Compound  Symmetry  Case  Theory  Result  lab value
Co₂TiSi  -  (110) film, about 8 Å thick  PBEsol+DMFT  theoretical energy band gap 0.00 eV  -
trigonal Ga₂ZnAu₂La  P3̄m1  (112̄0) surface, 8.7 Å film  HSE06 hybrid DFT  work function 3.96 eV  -
tetragonal RuLa₂Ca₂  P4/mmm  Cᵢ⁰ center, 30-atom cell  r2SCAN+SOC  electronic density of states near the Fermi level (within about 0.4 eV) 0.838 states/eV per atom  -
α-CV₂  -  -  DFT (PBEsol)  ΔE_f -0.55 eV atom⁻¹  CV2 (phase not stated): formation enthalpy = -147.5 kJ/mol (298 K)